Compound, Symmetry, Case, Functional, Universal-potential MD activation energy Q for silver diffusion in the ideal crystal [eV]
KAg3S2, "C2/m, No. 12", "element: Ag, temperature: 600, vacancies: 0", "PET-MAD, by classical dynamics", 1.02